r²SCAN+rVV10 predicts that La4Pd3Te (P63/mmc) has an E_f of -0.99 eV atom⁻¹.
G₀W₀@r²SCAN predicts that triclinic copper metavanadate (No. 2) (start: r²SCAN) has a r2SCAN+G0W0 band gap of 2.61 eV, a minimum spin-conserving direct band gap (r2SCAN+G0W0) of 2.99 eV, a CBM spin splitting (G0W0, r²SCAN starting point) of 0.92 eV and an energy separation between the spin-up and spin-down valence band maxima in single-shot GW starting from r2SCAN of 0.31 eV.